Calculated properties

DD-PBE0 on HSE06 geometries predicts that the C<sub>O</sub>–C<sub>O</sub> pair in m-HfO<sub>2</sub> (charge +1, spin 1/2, on the O site with 3 Hf at a mean 2.08 Å and the O site with 3 Hf at a mean 2.08 Å, about C1 symmetry, nucleus: Hf with 6 O at 2.05 to 2.21 Å and 1 C at 2.36 Å, 2.36 Å from the atom with the most spin) (remark: hardly checked against measurements for such a metal; the orbital term is left out, and may be large; the isotropic part lacks core polarization) has a ¹⁷⁷Hf Fermi contact hyperfine interaction of -9.99 MHz and a dipolar ¹⁷⁷Hf hyperfine coupling constant T (A∥ = a<sub>iso</sub> + 2T) of 2.11 MHz.